DFT results

PBEsol gives the BaCd2P2(11-20) surface (No. 164) (d_slab = 6.7 Å) an ionisation energy of 3.9 eV. LDA predicts that the Li2PtF6(001) surface (No. 136) (d_slab = 18.3 Å) has an ionisation energy of 6.9 eV.